{"compound": "Ge(100)-p(2×2) + 1.6 HBr/nm², adsorbed on the bare buckled-dimer surface", "system": "removal of one surface atom as GeBr(g), surface area of 1.28 nm² per cell", "method": "HSE06//r²SCAN+rVV10", "remark": "not checked against measurements; an upper bound", "energy required for removal at the least strongly held site found, any ligands being taken from the surface [eV]": 4.44}
{"compound": "aluminum (110) surface, bare before adsorption, with 13.3 × 10¹⁴ F atoms/cm² adsorbed", "system": "removal of one surface atom as AlF3(g), surface area of 0.90 nm² per cell", "method": "RPBE//r²SCAN+rVV10", "remark": "not checked against measurements; a rebuilt layer, which a real surface needn't reach; an upper bound", "energy required for removal at the least strongly held site found, any ligands being taken from the surface [eV]": 1.62}
{"compound": "initially clean RuAl(110) after adsorption of 4.0 I atoms per nm²", "system": "removal of one surface atom as Ru(g), surface area of 1.00 nm² per cell", "method": "RPBE//r²SCAN+rVV10", "remark": "not checked against measurements; an upper bound; r2SCAN+rVV10's magnetism here may be an artefact", "energy required for removal at the least strongly held site found, any ligands being taken from the surface [eV]": 6.76}
{"compound": "amorphous HfO2 with 6.7 OH per nm², after adsorbing 5.0 HF per nm²", "system": "removal of one surface atom as HfF4(g), 1.20 nm² cell", "method": "HSE06//r²SCAN+rVV10", "remark": "not checked against measurements; a rebuilt layer, which a real surface needn't reach; an upper bound; one patch of a glass that a learned potential made", "energy required for removal at the least strongly held site found, any ligands being taken from the surface [eV]": 2.94}
{"compound": "monolayer MoS2 with Cl_S substitutions at a density of 8.6 nm⁻²", "system": "removal of one surface atom as MoCl5(g), surface area of 1.40 nm² per cell", "method": "RPBE//r²SCAN+rVV10", "remark": "not checked against measurements; a rebuilt layer, which a real surface needn't reach; an upper bound", "energy required for removal at the least strongly held site found, any ligands being taken from the surface [eV]": 4.70}
{"compound": "initially bare wurtzite ZnO(10-10) with 1.5 O/nm² each replaced by 2 F", "system": "removal of one surface atom as ZnF2(g), surface area of 1.34 nm² per cell", "method": "r²SCAN+rVV10", "remark": "not checked against measurements; an upper bound", "energy required for removal at the least strongly held site found, any ligands being taken from the surface [eV]": 3.64}
{"compound": "OH/4H-SiC(0001) (one adsorbate on each top Si) after OH → F substitution at 6.1 nm⁻²", "system": "removal of one surface atom as CF4(g), surface area of 0.98 nm² per cell", "method": "RPBE//r²SCAN+rVV10", "remark": "not checked against measurements; an upper bound; on the hexagonally stacked one of this polytype's two terraces; the starting surface has a lower form", "energy required for removal at the least strongly held site found, any ligands being taken from the surface [eV]": 14.29}
{"compound": "iridium (111) surface, bare before adsorption, with 15.7 × 10¹⁴ F atoms/cm² adsorbed", "system": "removal of one surface atom as IrF(g), surface area of 0.76 nm² per cell", "method": "RPBE//r²SCAN+rVV10", "remark": "not checked against measurements; an upper bound", "energy required for removal at the least strongly held site found, any ligands being taken from the surface [eV]": 5.51}